With r2SCAN, we obtain for Ti4GeN2 (Cmcm) a compression modulus of 201 GPa. Calculations on FeC3O3S (P-1) with r2SCAN yield a magnetization M of 0.00 μ_B/atom. With r2SCAN, we obtain for RbAlF4 (Pmmn, No. 59) a Debye average elastic wave velocity (v_m) of 3.29 km s⁻¹, a longitudinal sound velocity along the fastest direction of 5.86 km s⁻¹, a min. single-crystal sound speed (all directions) of 2.51 km s⁻¹, an acoustic impedance Z (polycrystal) of 19.2 MRayl and a Cahill's glass limit of the phonon thermal conductivity at 300 K of 0.96 W/(m·K). Calculations on Tl2MnSnSe4 (I-42m, No. 121) with r2SCAN+rVV10 yield a magnetization M of 0.00 μ_B/atom. With r2SCAN, we obtain for AlAs a magnetization M of 0.00 μ_B/atom. With r2SCAN+rVV10, we obtain for the (20-23) surface of MoSn2 (P6222) a work function Φ of 4.37 eV. Calculations on Pd8Au2Ge (C2/m, No. 12) with Meep, on r2SCAN yield an extinction ratio of the wire-grid polariser at a wavelength of 193 nm of 14.3 dB and a wire-grid transmittance T at λ = 193 nm of 25 %. With r2SCAN, we obtain for a Ca3Al2O6(3-2-12) slab (R3, No. 146) a γ_surf of 1.34 J/m². With phonons at Γ and the response to a field (r2SCAN+rVV10), we obtain for NaSrAs (P-62m, No. 189) a static relative permittivity supplied to AMSET of 15.4 and an effective POP energy of 23 meV. Calculations on Mg6GaGe2 (Immm, No. 71) with r2SCAN yield an enthalpy of formation of -0.26 eV per atom. With Boltzmann equation in r2SCAN, with Li's mass set to 1, we obtain for Li2Ga7 (Cm, No. 8) (temperature: 300, mass of: Li, mass: 1.0) a relative coherence contribution to the lattice thermal conductivity at 300 K (BTE, r2SCAN, one element's mass changed) of 14.59 %, a r2SCAN BTE 4ph share of heat-carrying phonon scattering at T = 300 K with mass substitution on one element of 23.6 %, a Λ_50 at 300 K (phonon BTE, r2SCAN, mass of one element changed) of 54.8 nm, a κ_ph,a (300 K, r2SCAN BTE, modified mass for one atomic species) of 1.49 W/(m·K), a phonon thermal conductivity along the b axis at T = 300 K from r²SCAN Boltzmann transport calculations with the mass of one atomic species modified of 1.79 W/(m·K) and a c-axis lattice thermal conductivity at 300 K from the Boltzmann transport equation in r2SCAN with the atomic mass of one element altered of 1.43 W/(m·K). With r2SCAN, we obtain for Mn3Ge2 (R-3m, No. 166) an enthalpy of formation of -0.12 eV per atom.